DFT results

GW (G0W0 from PBEsol) gives cubic LiCs2NF6 [Fm-3m] (pressure: 9 GPa) a calculated bandgap energy of 5.02 eV. PBEsol gives tetragonal Ni2TiZrSi2 [P-4m2] a calculated bandgap energy of 0.75 eV. HSE06 gives orthorhombic CuC2N3 [Pnma] (+2% isotropic strain within the (001) plane) (remark: doubtful: it relaxed to a cell whose proportions differ from the given one's by over 8%) a calculated bandgap energy of 4.70 eV. r²SCAN gives tetragonal CrMo2NbN2 [P4mm] (+1% isotropic strain within the (001) plane) (remark: doubtful) a calculated bandgap energy of 0.00 eV. PBEsol predicts that Sc3IrO6 [R-3] (-0.5% biaxial strain in the (0001) plane) has a calculated bandgap energy of 2.05 eV. HSE06 gives NaFeSb2O6 [R3] (remark: not the ground state) a calculated bandgap energy of 2.95 eV. As measured, WNiO4 (wolframite, P2/c) has a band gap of 2.97 eV. HSE06 predicts that wolframite-type WNiO4 (+−+− spin arrangement) has a calculated bandgap energy of 3.82 eV. r²SCAN gives cubic BiSnCu [P-43m] a calculated bandgap energy of 0.00 eV.